Calculated properties

1. Ni2Si (Pnma): AM05 polycrystalline shear modulus G 75.3 GPa, isotropic Young's modulus 203 GPa, isotropic Poisson's ratio 0.349, elastic tensor component C11 288 GPa, elastic tensor component C12 162 GPa, elastic tensor component C13 159 GPa [measured: Young's modulus = 160.88 GPa]